Simulation summary

1. Ti4Nb3Pt2 (P-3m1), (0001) surface, 8.4 Å film: DFT-PBEsol specific surface energy 3.80 J/m^2
2. AuCsTe₂Se(100) slab (No. 15), thickness t = 9.7 Å: DFT (LDA) computed minimum direct band gap 0.520 eV
3. L12 Cu₃Pd, Ta_{Pd} defect, site fraction 1/8: DFT-HSE06 DOS near E_F (about ±0.4 eV) 0.257 states/eV per atom
4. ZnPbTe₂ (No. 160), sheet, 1-layer-thick film: r2SCAN+D3(BJ) (remark: doubtful) ionization energy 5.80 eV
5. Hf5Si3 (P63/mcm): AM05 DOS near E_F (about ±0.4 eV) 0.493 states/eV per atom
6. RbKBrI (P4/mmm), Te substituting for I, 1 in 8: DFT-r2SCAN energy of substitution 2.64 eV
7. CoNi4 (I4/m), (110) surface, 11.6 Å film: DFT-PBEsol computed energy band gap 0.00 eV
8. Zn₁₂Hg₄Se₁₁STe₄ (No. 8): DFT-HSE06 cell length a 14.53 Å, cell length b 8.359 Å, lattice parameter c 13.85 Å
9. Pt2Ag (P3), neutral Ag vacancy (next to 5 Ag and 7 Pt), 36-atom cell: r2SCAN+SOC DOS near E_F (about ±0.4 eV) 0.788 states/eV per atom
10. Sn₂Se₃ (tin sesquiselenide) (No. 167), (0001) slab, thickness t = 13.0 Å: DFT-PBEsol specific surface energy 0.15 J/m^2
11. Ag₄TeO₄S (No. 198), Cu_{Ag} defect (3-fold site), site fraction 1/16: DFT-HSE06 computed largest eigenvalue gap in the neighborhood of the Fermi level 1.703 eV, computed gap between the highest occupied and lowest unoccupied levels 1.703 eV
12. MoW₃Ta₄ (No. 47), V_{W} (q = 0) defect (site 2 of 2), pure-element reservoirs, 32-atom supercell: DFT-HSE06 (remark: doubtful: it includes the strain energy of another functional's geometry) formation enthalpy 3.57 eV
13. scheelite-type strontium molybdate (No. 88), Ce_{Sr} defect, site fraction 1/4: DFT-PBEsol energy of substitution 0.56 eV
14. W₂Ta₂Se₇Te (No. 6), Seᵢ (q = 0) defect, periodic cell with 24 atoms: optB88-vdW DOS near E_F (about ±0.4 eV) 0.356 states/eV per atom
15. Rb₄ICl₇ (No. 38): DFT-PBEsol direction-averaged optical dielectric constant 3.364, polarization-averaged long-wavelength refractive index 1.834
16. Pb4S2TeSe, sheet: DFT (LDA) computed energy band gap 1.20 eV